- Cs2KCr3Te6 in C2/m: PBEsol+SOC largest on-site spin moment 3.153 μB, maximum absolute site-resolved orbital moment m_orb 0.022 μB
- scheelite-type SrMoO4 in I41/a, hydrogen-on-oxygen substitution, 12.5% H: r2SCAN+D3(BJ)-ATM (remark: doubtful: differences from other cells or methods may come from unequal k-meshes, smearings or other settings) largest on-site spin moment 0.455 μB